DFT results

With GGA-PBE, we obtain for TaVCSi (No. 160) a mean atomic volume of 13 Å³ per atom.
Calculations on Al3PAs2 (P3m1) with GGA-PBE yield a lowest optical phonon frequency at Γ (imaginary shown as negative) of 68.39 cm-1, a one-third of the trace of the high-frequency dielectric tensor of 9.035, an isotropically averaged refractive index n(λ → ∞) of 3.006 and a birefringence Δn (ne − no) of -0.003.
Calculations on HfSSe (P21/m) (+0.8% uniaxial strain along [001]) with GW (G0W0 from PBE) yield a calculated band gap of 1.3 eV.
Calculations on SbTaF8 (No. 10) with SevenNet-0+D3(BJ) (machine-learned potential) yield a lowest optical phonon frequency at Γ (imaginary shown as negative) of -122.0 cm-1.
Calculations on Mo (P6/mmm) with GGA-PBE yield a density of states within about 0.2 eV of the Fermi energy of 1.280 states/eV per atom and a mean carrier speed at the Fermi energy of 4.287 10⁵ m/s.
As measured, unstrained HfSe2 (CdI2 type, P-3m1) has a band gap of 1.13 eV (indirect, optical absorption). Calculations on 1T-HfSe2 (No. 164) (+2.25% shear strain between [11-20] and [0001]) with r2SCAN+rVV10 yield a calculated band gap of 0.8 eV.
Calculations on ordered Cd0.5Hg0.5Te (No. 123) (+1.5% uniaxial strain along [001], other dimensions held) with LDA yield a calculated band gap of 0.0 eV.
Calculations on a sheet of Hf3ZrSe4Te4 (+3% biaxial strain in its plane) with GGA-PBE yield an average nearest-neighbor distance ⟨dNN⟩ of 2.774 Å, a thickness excluding van der Waals radii of 3.248 Å, a distance from selenium to the closest atom in its first coordination shell of 2.694 Å and a largest Se–ligand distance in the first coordination shell of 2.720 Å.
Calculations on Ta2W3CrC6 (Cm) with GGA-PBEsol yield a theoretical density of 13.91 g/cm3, an average nearest-neighbor distance ⟨dNN⟩ of 2.161 Å, a length of lattice vector a of 5.831 Å, a unit cell dimension b of 5.622 Å, a unit cell dimension c of 7.696 Å and a lattice parameter β (conventional cell) of 100.9 °.
Calculations on cubic double perovskite Sr2MgWO6 with MACE-MPA-0 (machine-learned potential) yield a mean atomic volume of 13 Å³ per atom.
Calculations on the potassium barium iodide KBaI3 (No. 148) with HSE06@PBE yield a calculated band gap of 5.0 eV.
With PET-OMat-S (machine-learned potential), we obtain for Li2InPTe (No. 123) a Hill shear modulus of 15.69 GPa, a Hill-averaged Young's modulus of 41.57 GPa, a second-order elastic constant C11 of 73.62 GPa, a second-order elastic constant C12 of 66.23 GPa, a second-order elastic constant C13 of 8.18 GPa and a second-order elastic constant C33 of 63.14 GPa.
Calculations on Cr2OSCl2 (No. 25) (on the lattice of Cr2OSBr2) with HSEsol yield a calculated band gap of 2.4 eV.
Calculations on Si3Sb4 (No. 227) with GGA-PBE yield a density of states within about 0.4 eV of the Fermi energy of 0.598 states/eV per atom.
With MACE-MPA-0 (machine-learned potential), we obtain for the vanadium iron boride VFeB8 (No. 10) a mean atomic volume of 7 Å³ per atom.
With HSE, we obtain for the titanium tin sulfide TiSnS4 (No. 156) (+2% biaxial strain in the (0001) plane) a calculated minimum direct band gap of 1.130 eV.